At the PBEsol on HSE06 geometries level, C on N's site next to Zr on Al's site in wurtzite AlN [P63mc] (charge -1, spin 1/2, about Cs symmetry, nucleus: Al with 4 N at 1.87 to 1.93 Å, 2.91 Å from the atom with the most spin, mean of 2 alike) (remark: the isotropic part lacks core polarization) shows an isotropic ²⁷Al hyperfine coupling a of -0.04 MHz and an axial ²⁷Al hyperfine coupling b (A∥ = a + 2b) of 2.53 MHz.

At the DD-PBE0 on HSE06 geometries level, the complex formed by an O vacancy and Hf incorporated on the Al sublattice in alpha-Al₂O₃ [R3̄c, No. 167] (charge -2, spin 1/2, about C1 symmetry, nucleus: Al with 3 O at 1.92 to 2.08 Å, 2.63 Å from the atom with the most spin) (remark: the isotropic part lacks core polarization) shows an isotropic ²⁷Al hyperfine coupling a of 283 MHz and an axial ²⁷Al hyperfine coupling b (A∥ = a + 2b) of 16.6 MHz.